Calculated properties

With ωB97M-V//ωB97X-D3(BJ), we obtain for gaseous LuMe3 (name: trimethyllutetium) a Lu 6s share of the extra electron's orbital in the relaxed anion of 35 %, a Lu 5d share of the extra electron's orbital in the relaxed anion of 15 %, a C 2p share of the extra electron's orbital in the relaxed anion of 7 %, a C 2s share of the extra electron's orbital in the relaxed anion of 4 %, a share of the extra electron's orbital in the relaxed anion that lies outside the free atoms' occupied shells of 39 % and a root-mean-square radius of the extra electron's orbital in the relaxed anion of 2.8 Å.

Calculations on gaseous LuOF (name: fluorooxolutetium) with ωB97M-V//ωB97X-D3(BJ) yield a Lu 6s share of the extra electron's orbital in the relaxed anion of 63 %, a Lu 5d share of the extra electron's orbital in the relaxed anion of 6 %, a share of the extra electron's orbital in the relaxed anion that lies outside the free atoms' occupied shells of 27 % and a root-mean-square radius of the extra electron's orbital in the relaxed anion of 2.4 Å.